With G0W0@r2SCAN, we obtain for Al2Ge5O13 in C2/c (gap: G0W0) a calculated minimum direct G0W0 band gap without excitonic effects of 5.75 eV.
Calculations on β-lithium orthovanadate (gap: G0W0) with G0W0@r2SCAN yield a calculated minimum direct G0W0 band gap without excitonic effects of 7.06 eV.